First-principles data

formula & case & functional & remark & result \\
\hline
α-cristobalite SiO₂(101) with a single-silanol surface concentration of 4.9 × 10¹⁴ cm⁻² & reaction O-H* + SnBr4 → O-SnBr3* + HBr (first ligand exchange), lateral cell size 1.63 nm² & transition-state theory on HSE06-D3(BJ)//r2SCAN+rVV10 with a ωB97M-V cluster correction & r2SCAN+rVV10 missed its lab check on barriers; the products lie above the transition state & log10(r/s⁻¹) per free site from the gas at 1 Torr and 100 °C -4.2; log10(r/s⁻¹) per free site from the gas at 1 Torr and 200 °C -3.6; log10(r/s⁻¹) per free site from the gas at 1 Torr and 300 °C -3.2; log10(r/s⁻¹) per free site from the gas at 1 Torr and 400 °C -2.8; common logarithm of the rate coefficient in s⁻¹ for reaction from the adsorbed state at T = 100 °C -0.4; common logarithm of the rate coefficient in s⁻¹ for reaction from the adsorbed state at T = 200 °C 2.1 \\
chlorine-terminated Ge(110) surface & reaction SiH4(g) + Cl* → SiH3* + HCl(g) (exchange with a surface group; the two bonds swap partners) at a surface Ge atom, lateral cell area of 1.36 nm² & transition-state theory on ωB97M-V//r2SCAN+rVV10 & not checked against measurements; includes the strain of a crowded layer & log10(rate/s⁻¹) per free site from the gas at 1 Torr, 300 °C -20.5; log10(rate/s⁻¹) per free site from the gas at 1 Torr, 400 °C -17.0; log10(rate/s⁻¹) per free site from the gas at 1 Torr, 500 °C -14.4; log10 of the rate coefficient in s⁻¹ for crossing the barrier out of the adsorbed state at 300 °C -13.9; log10 of the rate coefficient in s⁻¹ for crossing the barrier out of the adsorbed state at 400 °C -10.3 \\
otherwise H-covered Si(110) & reaction C2H4(g) → C2H4* (addition to dangling bonds; one C atom bonds to each site) at two top atoms that face each other across a trough (bare Si and bare Si), 1.25 nm² cell & transition-state theory on RPBE//r2SCAN+rVV10 & r2SCAN+rVV10 missed its lab check on barriers; the saddle may be that of another motion & log10(rate/s⁻¹) per free site from the gas at 1 Torr, 400 °C -0.9; log10(rate/s⁻¹) per free site from the gas at 1 Torr, 600 °C -0.1; log10(rate/s⁻¹) per free site from the gas at 1 Torr, 800 °C 0.4; log10(rate/s⁻¹) per free site from the gas at 1 Torr, 1000 °C 0.8 \\
β-Si3N4(0001) with 6.0 NH2 and 6.0 NH per nm² & reaction N-SiH(NMe2)2* + NH2 → N-SiH(NH2)(NMe2)* + NMe2 (ligand's substitution by a radical; following N-H* + SiH(NMe2)3 → N-SiH(NMe2)2* + HNMe2; the grafted Si is bonded to one NH of the surface), 1.50 nm² cell & transition-state theory on HSE06-D3(BJ)//r2SCAN+rVV10 with a ωB97M-V cluster correction & not checked against measurements; a barrierless path may exist & log10(rate/s⁻¹) per free site from the gas at 1 Torr, 100 °C -0.9; log10(rate/s⁻¹) per free site from the gas at 1 Torr, 200 °C -0.3; log10(rate/s⁻¹) per free site from the gas at 1 Torr, 300 °C 0.1; log10(rate/s⁻¹) per free site from the gas at 1 Torr, 400 °C 0.4 \\